According to DFT (PBEsol), the Co impurity on the (111) surface of cubic Cu (copper) (space group Fm-3m, #225) (fcc-site adsorption of Co on the 12.4 Å wide terraces of unreconstructed (557), A steps ({100} microfacets), 1 adatom per 7.6 Å of step) has a height above the unrelaxed terrace of 1.72 Å and a shortest Co-Cu distance of 2.31 Å.

According to DFT (PBEsol), the Co impurity on the (0001) surface of hexagonal Ru (ruthenium) (space group P63/mmc, #194) (Co substituting for a mid-terrace surface Ru atom, one per 8.1 Å of step, close-packed A step (square microfacet), unreconstructed vicinal (01-19) surface, alternating A and B steps, mean terrace width 10.5 Å) has a height above the unrelaxed terrace of -0.14 Å and a shortest Co-Ru distance of 2.50 Å.